Computed values

Q: What does PBE+D3(BJ) give for Janus PtSSe in P3m1 (P3m1 order with 50% unlike pairs)?
A: The density of electronic states g(E) within roughly 0.4 eV on either side of the Fermi level is 0.185 states/eV per atom and the energy relative to the P-3m1 ordering with 25% unlike pairs is -11.11 meV per atom.

Q: What does DFT (PBEsol) give for hexagonal MnS in P63/mmc (remark: not the ground state)?
A: The density of electronic states g(E) within roughly 0.2 eV on either side of the Fermi level is 0.618 states/eV per atom, the spin polarisation near the Fermi level is -17.16 % and the highest spin moment of any atom is 1.970 μB.
As measured, MnS (α, Fm-3m) has an ordered moment of 5 μB (for Mn, 4.2 K).

Task: estimate the DFT (PBEsol) result for tetragonal ordered Hf0.5Zr0.5GeO4 in P-4m2 (on the lattice of HfZrTi2O8).
Answer: static dielectric constant ε_0 15.4

Task: estimate the PET-OMAD-S (machine-learned potential) result for trigonal TaNbVN3 in P3m1 (+2% uniaxial strain along [1-100], other dimensions held).
Answer: strain-induced change in total energy 6.783 meV per atom and axial stress under uniaxial loading (tensile positive) 10.62 GPa

Task: estimate the DFT-LDA result for rock salt ScBi.
Answer: V/N 25.3 Å3/atom

Task: estimate the DFT (PBE) result for orthorhombic AuCuSn8 in C222 (-0.5% biaxial strain in the (001) plane).
Answer: largest Au–ligand distance in the first coordination shell 2.944 angstrom

Q: What does r2SCAN meta-GGA give for monoclinic ordered Sn0.5Si1.5GeC in Pm (+3.6% shear strain between [001] and [010])?
A: The average nearest-neighbour interatomic distance is 2.083 angstrom and the minimum first-shell distance around Ge is 2.374 angstrom.

Task: estimate the DFT (PBEsol) result for a sheet of CuGaBr4.
Answer: CBM depth below vacuum 4.61 eV